DFT results

formula	system	theory	remark	result
Cl-covered m-HfO₂(1̄11) (terminal: 2.3 nm⁻², bridging: 6.9 nm⁻²)	reaction Ru(tmm)(CO)3 → Ru(tmm)(CO)2* + CO (Ru(tmm)(CO)3 = tricarbonyl(trimethylenemethane)ruthenium), 1.31 nm² supercell	HSE06-D3(BJ)//r2SCAN+rVV10	r2SCAN+rVV10 missed its lab check on barriers; includes the strain of a crowded layer	reaction barrier from the adsorbed state 1.96 eV; ΔE‡ relative to the separated reactants 1.35 eV
clean Ru(0001) surface	tris(acetylacetonato)ruthenium adsorbed on a full inhibitor layer of butanethiol (bound by BuSH → C4H9S* + ½ H2; 5.7 per nm²), less one molecule per cell,, 1.57 nm² supercell	transition-state theory on optB88-vdW//r2SCAN+rVV10	not checked against measurements; with estimated vibrations	Arrhenius E_des for intact molecular desorption at 250 °C 1.22 eV; base-10 logarithm of the rate constant for desorption of the intact molecule in s⁻¹ at 150 °C 5.0; base-10 logarithm of the rate constant for desorption of the intact molecule in s⁻¹ at 250 °C 7.8; base-10 logarithm of the rate constant for desorption of the intact molecule in s⁻¹ at 350 °C 9.7
(110)-oriented Mo with a (2×1) superstructure of O in threefold hollows (one O per two surface Mo atoms)	reaction Ru(tmm)(CO)3 → Ru(CO)3* + tmm* (Ru(tmm)(CO)3 = tricarbonyl(trimethylenemethane)ruthenium), 1.12 nm² slab cell, gas phase at 10 Pa	transition-state theory on optB88-vdW//r2SCAN+rVV10	r2SCAN+rVV10 missed its lab check on sticking probabilities; a lower, reacted state exists; crowded by its periodic images; the product can fall back, so it assumes a further step that takes 1 s; with estimated vibrations	base-10 logarithm of the per-site net rate in s⁻¹ at 150 °C, assuming no competing reactions -5.9; base-10 logarithm of the per-site net rate in s⁻¹ at 250 °C, assuming no competing reactions -7.7; base-10 logarithm of the per-site net rate in s⁻¹ at 350 °C, assuming no competing reactions -8.9; base-10 logarithm of the per-site net rate in s⁻¹ at 450 °C, assuming no competing reactions -9.8
amorphous WO3 with 4.1 OH per nm² (a model of tungsten's native oxide)	tetrakis(dimethylamido)hafnium adsorbed on a full inhibitor layer of 3-hexyne (bound by hexyne + H* → C6H11*; 2.7 per nm²), less one molecule per cell,, 1.46 nm² cell	transition-state theory on rev-vdW-DF2//r2SCAN+rVV10	not checked against measurements; one patch of a glass that a learned potential made; with estimated vibrations	Arrhenius E_des for intact molecular desorption at 250 °C 0.73 eV; base-10 logarithm of the rate constant for desorption of the intact molecule in s⁻¹ at 150 °C 10.4; base-10 logarithm of the rate constant for desorption of the intact molecule in s⁻¹ at 250 °C 12.0
w-CoO(0001) with a bridging OH density of 5.7 × 10¹⁴ cm⁻² (Co native oxide model)	reaction [C4H9O3P]H* + MoCl5 → [C4H9O3P]MoCl4* + HCl at a full inhibitor layer of butylphosphonic acid (bound by BuPO3H2 → PC4H10O3* + H*; 2.8 per nm²), 1.40 nm² supercell	optB88-vdW//r2SCAN+rVV10	not checked against measurements; an unconfirmed saddle; its electronic state is in doubt; this method nearly closes the oxide's gap	ΔE‡ relative to the separated reactants -1.38 eV; reaction barrier from the adsorbed state 0.62 eV
clean W(110) surface	reaction Al(iBu)3 → C12H26Al* + H* (by C-H scission; Al(iBu)3 = triisobutylaluminium) at a full inhibitor layer of aniline (bound by aniline → C6H6N* + ½ H2; 2.7 per nm²), 1.48 nm² supercell	rev-vdW-DF2//r2SCAN+rVV10	not checked against measurements	ΔE‡ relative to the separated reactants 0.51 eV; reaction barrier from the adsorbed state 1.70 eV; inhibitor-induced shift in transition-state energy (inhibited minus uninhibited surface, each at its best site) 2.71 eV; reaction energy to the adsorbed products, relative to the separated reactants -0.27 eV
amorphous InGaZnO₄ with 6.9 OH/nm²	reaction MoF6 → MoF5* + F* (with one of the surface's O pulled off it and onto the Mo), 1.16 nm² slab cell, gas phase at 10 Pa	transition-state theory on r2SCAN+rVV10	this method missed its lab check on sticking probabilities; a lower, reacted state exists; an approximate top, which may be no true saddle; includes a rearrangement of the surface; one patch of a glass that a learned potential made; other bonds change too; the product can fall back, so it assumes a further step that takes 1 s; the saddle covers only part of the step; the saddle may be that of another motion; the slab has a lower form; with estimated vibrations	base-10 logarithm of the per-site net rate in s⁻¹ at 150 °C, assuming no competing reactions 0.9; base-10 logarithm of the per-site net rate in s⁻¹ at 250 °C, assuming no competing reactions 1.0; base-10 logarithm of the per-site net rate in s⁻¹ at 350 °C, assuming no competing reactions 1.1; base-10 logarithm of the per-site net rate in s⁻¹ at 450 °C, assuming no competing reactions 1.1
amorphous Ta₂O₅ with 4.7 OH/nm²	reaction O-H* + MoCl5 → O-MoCl4* + HCl at a full inhibitor layer of trimethoxy(propyl)silane (bound by Si(nPr)(OMe)3 + H* → SiC5H13O2* + CH4O; 1.6 per nm²), less one molecule per cell,, 1.27 nm² slab cell, gas phase at 10 Pa	transition-state theory on r2SCAN+rVV10	not checked against measurements; one patch of a glass that a learned potential made; the slab has a lower form; with estimated vibrations	base-10 logarithm of the per-site net rate in s⁻¹ at 250 °C, assuming no competing reactions 4.1; base-10 logarithm of the per-site net rate in s⁻¹ at 400 °C, assuming no competing reactions 4.1; base-10 logarithm of the per-site net rate in s⁻¹ at 550 °C, assuming no competing reactions 4.0
amorphous SiO₂ with 4.1 OH/nm²	Co(CO)3(NO) adsorbed, 1.45 nm² supercell	transition-state theory on rev-vdW-DF2//r2SCAN+rVV10	not checked against measurements; one patch of a glass that a learned potential made; the slab has a lower form	base-10 logarithm of the rate constant for desorption of the intact molecule in s⁻¹ at 150 °C 12.0
amorphous MoO₃ with 4.1 × 10¹⁴ OH/cm² (model of Mo native oxide)	reaction MoCl5 → MoCl4* + Cl* at a full inhibitor layer of butylphosphonic acid (bound by BuPO3H2 + OH* → PC4H10O3* + H2O; 3.4 per nm²), 1.46 nm² slab cell, gas phase at 10 Pa	transition-state theory on rev-vdW-DF2//r2SCAN+rVV10	not checked against measurements; a lower path may exist; a product has no bond to the surface, and might desorb; a structure isn't fully relaxed; a surface atom is drawn up, over an unknown barrier; from a constrained structure, not a true saddle; may be too low, as electrons probably enter the slab's coarsely sampled conduction band; one patch of a glass that a learned potential made; the product can fall back, so it assumes a further step that takes 1 s; with estimated vibrations	base-10 logarithm of the per-site net rate in s⁻¹ at 250 °C, assuming no competing reactions 0.0; base-10 logarithm of the per-site net rate in s⁻¹ at 400 °C, assuming no competing reactions -2.8; base-10 logarithm of the per-site net rate in s⁻¹ at 550 °C, assuming no competing reactions -4.8
pristine (100) surface of TiC	tricarbonyl(trimethylenemethane)ruthenium adsorbed, 1.21 nm² supercell	r2SCAN+rVV10	a lower, reacted state exists	shortest C_mol···C_surf contact 1.40 Å; nearest-neighbour distance from the molecule's O to surface Ti 2.09 Å; nearest-neighbour distance from the molecule's C to surface Ti 2.32 Å; largest relative C–O bond length change (elongation) in the adsorbed molecule 13 %; Q_Bader(adsorbate) -1.04 e
a-Si₃N₄ with an areal density of 4.3 per nm² for NH₂ and 4.3 per nm² for NH	tetrakis(dimethylamido)hafnium adsorbed on a full inhibitor layer of 1,2-ethanedithiol (bound by ethanedithiol + NH2* → C2H5S2* + NH3; 3.4 per nm²), less one molecule per cell,, 1.16 nm² supercell	rev-vdW-DF2//r2SCAN+rVV10	not checked against measurements; one patch of a glass that a learned potential made; the reference layer relaxed to a lower form; the slab has a lower form	adsorption energy for molecular (undissociated) adsorption, negative if favorable -0.79 eV